Calculated properties

At the r²SCAN level, CoNi₈ (No. 139) shows a V/N of 10.5 Å^3/atom.

According to r2SCAN+U fit to orders, Cu3WO6 (Pa-3) (transition: Néel) has a MFA antiferromagnetic transition temperature T_N by energy-mapping analysis of 70 K, a paramagnetic Curie temperature θ_p by total-energy mapping of magnetic orders of -65 K, a width of the magnon spectrum from mapping the energies of magnetic orders onto a spin model of 39 meV and a magnon velocity from energy mapping of 4.5 km/s.

At the r2SCAN+rVV10 level, PdTe4 (P-3m1) (no spin) shows a calculated bandgap energy of 0.00 eV.

According to r²SCAN, Pa2CuC2 (I4/mmm) has a modulus of rigidity of 77 GPa and an E of 199 GPa.

According to r2SCAN+rVV10, Ag3GaSnO5 (Cmc21) has a calculated bandgap energy of 0.64 eV.

At the r2SCAN+rVV10 level, SnNbO₃ (No. 13) shows a crystal density of 5.97 g/cc, a decomposition energy ΔE_d (compound minus competing phases) of 45 meV per atom, a cohesive energy of 6.09 eV per atom and a D(E_F) of 0.07 per eV per atom.

At the r²SCAN level, the (001) surface plane of Ba(BF₄)F (No. 4) shows a surface energy per unit area of 0.24 J m⁻².

According to r²SCAN, Sr₄O₃ (No. 129) has a V/N of 23.3 Å^3/atom.

At the r2SCAN+rVV10 level, Y₃RuSb₆ (No. 4) shows a formation energy per atom of -0.84 eV per atom.

At the r²SCAN level, RuRe2O6 (Pbcn) shows a bulk modulus K of 272 GPa.

At the r2SCAN+rVV10 level, KNiC₁₃NF₄ (No. 1) shows a modulus of rigidity of 55 GPa and an E of 133 GPa.

At the r²SCAN level, silicon(IV) bromide (No. 60) shows a formation energy per atom of -0.92 eV per atom.

According to r2SCAN+rVV10, the (311) surface plane of Hg₄Po₃Te (No. 215) has a surface energy per unit area of 0.33 J m⁻².

According to r²SCAN, Sr₁₅Ti₆Tc₄O₃₅ (No. 71) has a formation energy per atom of -3.06 eV per atom.

According to r2SCAN+DMFT at 600 K, paramagnetic, CaYCo₂N₂ (No. 115) (double counting: following, bands: r2scan, kelvin: 600) has a paramagnetic DMFT band gap of 0.0 eV, a largest persistent on-site moment along one axis in the paramagnetic DMFT solution of 0.70 Bohr magnetons and a max. local √⟨m_z²⟩ (DMFT) of 1.54 Bohr magnetons.

At the r2SCAN+U level, YCrSbO₆ (No. 9) shows a bulk modulus K of 161 GPa.

According to r²SCAN, Ti₃V₂N₅ (No. 13) has a V/N of 9.3 Å^3/atom.

According to r²SCAN, LaCu₅Si (No. 140) has a calculated bandgap energy of 0.00 eV.

According to r2SCAN+rVV10, Ca₂SnS₄ (No. 8) has a formation energy per atom of -1.43 eV per atom.

At the r²SCAN level, MgAu4Al3 (R3) shows a V/N of 16.7 Å^3/atom.

At the r²SCAN level, Ca₂TiReO₆ (No. 14) shows a modulus of rigidity of 98 GPa and an E of 252 GPa.

At the r2SCAN+rVV10 level, Hf₂Te₅ (No. 12) shows a formation energy per atom of -0.82 eV per atom.

According to r2SCAN+rVV10, Y₄FeAs₄O (No. 7) has a V/N of 21.2 Å^3/atom.

At the HSE06 level, defect stannite zinc selenogallate shows a V/N of 24.3 Å^3/atom.